Simulation summary

Formula	Space group	Theory	Result
UNiSi	Pnma	r²SCAN	maximum local magnetic moment 1.39 μ_B; μ_0M 0.00 T; absolute spin polarisation at the Fermi level 0.0 %; ferromagnetic stabilization energy relative to the lowest competing magnetic order -16 meV per magnetic atom
KVS2	I-42d	PBE	crystal density 2.38 g/cm^3; cohesive energy 4.09 eV/atom; DOS at the Fermi level 0.40 per eV per atom